DFT results

## orthorhombic SrPbHfTiO6 [No. 25], uniaxial [100] strain of -1.2%
PBE results
orientationally averaged effective hole mass (harmonic average): 0.526 m_0